Calculated properties

triclinic ordered Si1.5Ge0.5N2O in P1, No. 1 by HSE (remark: doubtful: it includes the strain energy of another functional's geometry) -> formation energy referenced to the Cc phases of Ge2N2O and Si2N2O 5.819 meV per atom